{"compound": "bond-breaking step N2H4* → NH2NH* + hydrogen adatom on iridium (211) with a preadsorbed CH2CHCH2 density of 1.8 nm⁻²", "system": "1.09 nm² cell", "method": "harmonic transition-state theory on rev-vdW-DF2", "remark": "this method missed its lab check on clean surfaces' barriers", "log10 of the forward rate constant in s⁻¹ (200 °C)": 9.0, "log10 of the forward rate constant in s⁻¹ (300 °C)": 9.7, "log10 of the forward rate constant in s⁻¹ (400 °C)": 10.2, "log10 of the backward rate constant in s⁻¹ (300 °C, per site at unit coverages)": 2.2}
{"compound": "iodine loss from adsorbed SiI3N(CH3)2 (SiI3N(CH3)2* → SiI2N(CH3)2* + I*) on the Mo/Si-terminated (110) slab of tetragonal MoSi2", "method": "harmonic transition-state theory on rev-vdW-DF2", "remark": "this method missed its lab check on barriers; only an estimate, as no saddle converged; further bonds break past the saddle", "log10 of the forward rate constant in s⁻¹ (200 °C)": 10.9, "log10 of the forward rate constant in s⁻¹ (300 °C)": 11.1, "log10 of the forward rate constant in s⁻¹ (400 °C)": 11.3, "log10 of the reaction probability per collision from the gas (300 °C)": 0.0}
{"compound": "HCHO(ads) → CH2(ads) + O(ads) on MeCp-covered Ru(0001) (1.9 MeCp/nm²)", "system": "1.59 nm² cell", "method": "harmonic transition-state theory on r²SCAN+rVV10//rev-vdW-DF2", "remark": "the same calculation in rev-vdW-DF2 missed its lab check on clean surfaces' barriers", "log10 of the forward rate constant in s⁻¹ (200 °C)": 2.6, "log10 of the forward rate constant in s⁻¹ (300 °C)": 4.4, "log10 of the forward rate constant in s⁻¹ (400 °C)": 5.7, "log10 of the backward rate constant in s⁻¹ (300 °C, per site at unit coverages)": -4.8}
{"compound": "MoOCl3(ads) → MoCl3(ads) + O(ads) on Mo(110) at a Cl precoverage of 8.0 nm⁻²", "system": "1.12 nm² cell", "method": "harmonic transition-state theory on RPBE//rev-vdW-DF2", "remark": "the layer rearranges into a higher form than its reference, and a lower one may exist; may be too fast, as any rise to the separated fragments isn't counted; the reactant is unbound in this method, so this means little", "log10 of the forward rate constant in s⁻¹ (200 °C)": 5.3, "log10 of the forward rate constant in s⁻¹ (300 °C)": 6.6, "log10 of the forward rate constant in s⁻¹ (400 °C)": 7.6}
{"compound": "the reaction CF2* → CF* + F* on Rh(100)", "method": "harmonic transition-state theory on optB88-vdW//rev-vdW-DF2", "remark": "the same calculation in rev-vdW-DF2 missed its lab check on barriers", "log10 of the forward rate constant in s⁻¹ (200 °C)": 9.8, "log10 of the forward rate constant in s⁻¹ (300 °C)": 10.3, "log10 of the forward rate constant in s⁻¹ (400 °C)": 10.6, "log10 of the backward rate constant in s⁻¹ (300 °C, per site at unit coverages)": 2.3}
{"compound": "reaction Ni(dmap)2* → Ni(CH3N(CH3)CH2C(CH3)O)(dmap)* + H* on Ni/Si-terminated NiSi(111) precovered with 3.9 I per nm²", "system": "1.54 nm² cell, dmap: 1-dimethylamino-2-propoxide", "method": "harmonic transition-state theory on rev-vdW-DF2", "remark": "this method missed its lab check on clean surfaces' barriers; the saddle has no imaginary mode on a rigid slab; may be too fast, as any rise to the separated fragments isn't counted", "log10 of the forward rate constant in s⁻¹ (200 °C)": -7.8, "log10 of the forward rate constant in s⁻¹ (300 °C)": -4.1, "log10 of the forward rate constant in s⁻¹ (400 °C)": -1.4}